{"formula": "CaCu2Zn9", "sg": "#191", "case": "aluminum at the zinc position (8-fold site), 1/27 substitution", "xc": "hybrid DFT (HSE06)", "remark": "doubtful: it includes the strain energy of another functional's geometry", "ΔE_sub [eV]": -0.2}
{"formula": "Pt2Al", "sg": "Pnma", "case": "Sn substituting for Al, 1 in 8", "xc": "DFT-PBEsol", "ΔE_sub [eV]": 1.7}
{"formula": "YCuPbS3", "sg": "#62", "case": "tin at the lead position, 1/8 substitution", "xc": "PET-OMat-S (machine-learned potential)", "ΔE_sub [eV]": 0.4}
{"formula": "SrAl3Si", "sg": "#107", "case": "germanium at the silicon position, 1/5 substitution", "xc": "hybrid DFT (HSE06)", "ΔE_sub [eV]": -0.2}
{"formula": "InAl6P4As3", "sg": "#160", "case": "silicon at the phosphorus position (site 3 of 4), 1/12 substitution", "xc": "DFT-PBEsol", "remark": "doubtful: it relaxed to a cell whose proportions differ from the given one's by over 8%", "ΔE_sub [eV]": 2.2}
{"formula": "Ti5In6", "sg": "#12", "case": "tantalum at the titanium position (site 2 of 3), 1/15 substitution", "xc": "PET-OMat-S (machine-learned potential)", "ΔE_sub [eV]": 1.1}
{"formula": "L10 AuCu", "case": "lithium at the gold position, 1/16 substitution", "xc": "PET-OMAD-S (machine-learned potential)", "ΔE_sub [eV]": -0.4}
{"formula": "La3Rh9B2Sb", "sg": "P-3m1", "case": "F substituting for B, 1 in 4", "xc": "hybrid DFT (HSE06)", "remark": "doubtful: it includes the strain energy of another functional's geometry", "ΔE_sub [eV]": 1.4}
{"formula": "Cd2SeTe", "sg": "Pmc21", "case": "As substituting for Se, 1 in 8", "xc": "DFT-PBEsol", "ΔE_sub [eV]": 1.9}
{"formula": "ScHfTe4", "sg": "P2/m", "case": "Nb substituting for Hf, 1 in 4", "xc": "optB88-vdW", "remark": "doubtful: it includes the strain energy of another functional's geometry", "ΔE_sub [eV]": 1.3}
{"formula": "Nb3Al2C", "sg": "#213", "case": "lead at the niobium position, 1/24 substitution", "xc": "MACE-MPA-0 (machine-learned potential)", "ΔE_sub [eV]": 3.7}
{"formula": "ZnSnSb2", "sg": "I-42d", "case": "Al substituting for Sn, 1 in 8", "xc": "MACE-MPA-0 (machine-learned potential)", "ΔE_sub [eV]": -0.2}
{"formula": "Sr2Pd6BSi", "sg": "#166", "case": "barium at the strontium position, 1/8 substitution", "xc": "hybrid DFT (HSE06)", "ΔE_sub [eV]": 0.3}
{"formula": "Hf2PbC MAX phase", "case": "nitrogen at the carbon position, 1/8 substitution", "xc": "hybrid DFT (HSE06)", "ΔE_sub [eV]": -0.8}
{"formula": "cubic perovskite BaNbO3", "case": "arsenic at the niobium position, 1/7 substitution", "xc": "DFT (r2SCAN)", "ΔE_sub [eV]": 5.0}
{"formula": "Nb4W2C5", "sg": "#5", "case": "selenium at the carbon position (site 4 of 5), 1/15 substitution", "xc": "MACE-MPA-0 (machine-learned potential)", "ΔE_sub [eV]": 2.4}